Calculated properties

Calculations on FrSnTe3 (space group P-1) with HSE06 hybrid DFT yield a calculated band gap Eg of 1.5 eV. With r²SCAN+D3(BJ), we obtain for an isolated sheet of As2Se3 (space group C2/m) (2 ML) an EA of 4.4 eV.